First-principles data

Compound, Space group, Case, Method, Remark, Vacuum work function [eV]
Ta2W3Mo2(0001) surface, R-3m, thickness t = 12.9 Å, BLYP, -, 3.74
TiPt2Cu(110) surface, P4/mmm, thickness t = 9.1 Å, r²SCAN+SOC, -, 4.80
Mg3Ga, Pm-3m, "(111) surface, 12.4 Å film", optB86b-vdW, -, 3.86
MoRu6Al5(001) surface, Immm, thickness t = 6.3 Å, r²SCAN+D3(BJ), -, 4.71
Nb2WCN2, P-6m2, "(11-20) surface, 8.8 Å film", r²SCAN, -, 4.29
BaMgAu2Zn, -, "(100) film, about 9 Å thick", HISS, -, 3.37
Ca2Pt2Pd2P3(100) surface, I-4m2, thickness t = 8.2 Å, BLYP, -, 3.93
ruthenium monoboride (RuB), Immm, "(100) facet, thickness t = 7.2 Å", PBEsol, -, 4.92
Ni3Si4(010) surface, C2/m, thickness t = 9.0 Å, PBEsol, -, 4.96
InGa4Bi, P6/mmm, "(11-20) surface, 11.8 Å film", HSE06, -, 4.16
Cr4ZnC2P(11-20) surface, P-6m2, thickness t = 4.3 Å, PBEsol, -, 4.52
MnFe2Ni3(010) surface, Amm2, thickness t = 6.9 Å, PBEsol, -, 4.54
MnAl3(100) surface, P42/mnm, thickness t = 12.4 Å, PBEsol, -, 4.10
V2Rh3(110) surface, Immm, thickness t = 4.3 Å, HSE06, -, 4.74
Fe7Pt6, R-3m, "(10-11) surface, 8.1 Å film", PBEsol, -, 4.94
Nb3ReSe8, -, "V_Se^0 center (site 2 of 4) in a sheet, 36-atom simulation cell", r²SCAN, doubtful: the result may have an error that comes from the set-up or the analysis, 5.39
Ba2CuN2(100) surface, I4/mmm, thickness t = 6.0 Å, PBEsol, -, 2.74
Zr2AuB2(110) surface, Cmmm, thickness t = 9.1 Å, PBEsol, -, 3.40
copper germanium telluride (Cu2GeTe3), Imm2, "(010) facet, thickness t = 12.6 Å", r²SCAN+SOC, -, 4.65
UCuGe(11-20) surface, P-6m2, thickness t = 6.1 Å, LDA, -, 4.03
CeNi2As2(100) surface, P4/nmm, thickness t = 4.2 Å, r²SCAN, -, 4.17
VAu, P21/m, "(100) surface, 10.9 Å film", HSE06, -, 4.13
Ta5W4Cu(110) surface, P4/mmm, thickness t = 9.1 Å, LDA, -, 4.60
HfZr2Rh2NiAl3(010) surface, Amm2, thickness t = 6.1 Å, r²SCAN+rVV10, -, 3.73